Simulation summary

Calculations on the point defect Cl_Te in zinc-blende CdTe [#216] (charge-state-specific ground-state geometry) with DD-r²SCAN (remark: not checked against measurements) yield a principal value of the isotropic elastic dipole tensor, P, for q = +1 and E_F = E_VBM (positive = expansive) of -0.4 eV.
Calculations on the point defect He_i in sphalerite (ZnS) (at the lowest point of the migration energy curve) with PBEsol (remark: not checked against measurements) yield a one third of the trace of the isotropic elastic dipole tensor, Tr(P)/3, in the 0 charge state (positive if the defect expands the lattice) of 2.1 eV.
Calculations on the point defect Rh_i in cubic GaAs (charge-state-specific ground-state geometry) with DD-r²SCAN yield a principal value of the isotropic elastic dipole tensor, P, for q = +1 and E_F = E_VBM (positive = expansive) of 4.9 eV.
With HSE06, we obtain for Fe on In's site in zinc-blende InP [F-43m] (in its lowest form at each charge) a one third of the trace of the isotropic elastic dipole tensor, Tr(P)/3, in the 0 charge state (positive if the defect expands the lattice) of -5.2 eV.
Calculations on Mn on B's site in cubic BAs [F-43m] (in its lowest form at each charge) with HSE06 (remark: not checked against measurements) yield a principal value of the isotropic elastic dipole tensor, P, for q = -1 and E_F = E_VBM (positive = expansive) of 16.4 eV.
Calculations on the point defect Al_Zn in zinc-blende ZnTe (charge-state-specific ground-state geometry) with r²SCAN (remark: not checked against measurements) yield a principal value of the isotropic elastic dipole tensor, P, for q = +1 and E_F = E_VBM (positive = expansive) of 2.3 eV.
Calculations on P on Ge's site next to Sn on Ge's site in diamond-cubic Ge [Fd-3m] (in its lowest form at each charge) with DD-r²SCAN yield a principal value of the isotropic elastic dipole tensor, P, for q = +1 and E_F = E_VBM (positive = expansive) of 3.5 eV.